Calculated properties

AgCuP4 in P21/c was studied in PBEsol, where its calculated density equals 4.85 g/cc and its energy above the convex hull of competing phases equals 16 meV/atom.
ε1-Cu3Ge in Pmmn was studied in r²SCAN, where its calculated density equals 8.84 g/cc, its energy above the convex hull of competing phases equals 15 meV/atom, its atomization energy per atom equals 3.88 eV/atom and its DOS at EF equals 0.26 per eV per atom.
Within r²SCAN, Dy3Au3Sb4 in I-43d is found to have a calculated density of 10.79 g/cc and an energy above the convex hull of competing phases of -48 meV/atom.
Mn6PbBa7O20 in Cm was studied in r²SCAN+U, where its calculated density equals 6.33 g/cc and its energy above the convex hull of competing phases equals 24 meV/atom.
Within r²SCAN, Co4Mn5VTi2Ge4 in P-42m is found to have a calculated density of 8.20 g/cc, an energy above the convex hull of competing phases of 171 meV/atom, an atomization energy per atom of 4.27 eV/atom and a DOS at EF of 0.26 per eV per atom.
Zr3B4N in R-3m was studied in PBEsol, where its calculated density equals 6.53 g/cc, its energy above the convex hull of competing phases equals 35 meV/atom and its DOS at EF equals 0.23 per eV per atom.
Pd3Ni2 in P-1 was studied in r²SCAN, where its calculated density equals 10.77 g/cc, its energy above the convex hull of competing phases equals 44 meV/atom, its atomization energy per atom equals 4.30 eV/atom and its DOS at EF equals 0.79 per eV per atom.
Within r²SCAN+rVV10, LaSb9As in P4/nmm is found to have a calculated density of 6.92 g/cc, an energy above the convex hull of competing phases of 78 meV/atom, an atomization energy per atom of 3.20 eV/atom and a DOS at EF of 0.46 per eV per atom.
NaSi2 in P-3m1 was studied in optB86b-vdW, where its calculated density equals 2.00 g/cc, its energy above the convex hull of competing phases equals 83 meV/atom and its DOS at EF equals 0.42 per eV per atom. Measurements on NaSi2 (tetragonal) find a density of 1.32 g/cm³.
Within r²SCAN, InCa4O5 in I4/m is found to have a calculated density of 4.20 g/cc, an energy above the convex hull of competing phases of 124 meV/atom, an atomization energy per atom of 5.26 eV/atom and a DOS at EF of 0.09 per eV per atom.
Within r²SCAN, V3Bi2Cs3O12 in C2/c is found to have a calculated density of 5.35 g/cc, an energy above the convex hull of competing phases of -4 meV/atom and an atomization energy per atom of 4.99 eV/atom.
Within r²SCAN+U, CuVO3 in R3c is found to have a calculated density of 5.37 g/cc and an energy above the convex hull of competing phases of 78 meV/atom.
Nb2B in I4/m was studied in r²SCAN, where its calculated density equals 7.94 g/cc, its energy above the convex hull of competing phases equals 68 meV/atom, its atomization energy per atom equals 6.88 eV/atom and its DOS at EF equals 0.57 per eV per atom.
BeLa2O4 in P21/c was studied in r²SCAN, where its calculated density equals 6.53 g/cc, its energy above the convex hull of competing phases equals 18 meV/atom and its atomization energy per atom equals 6.74 eV/atom.
Al9BeBO16 in R3m was studied in r²SCAN, where its calculated density equals 3.60 g/cc, its energy above the convex hull of competing phases equals 83 meV/atom and its atomization energy per atom equals 6.40 eV/atom.
GaZnLi2 in F-43m was studied in r²SCAN, where its calculated density equals 4.35 g/cc, its energy above the convex hull of competing phases equals -7 meV/atom, its atomization energy per atom equals 2.20 eV/atom and its DOS at EF equals 0.22 per eV per atom.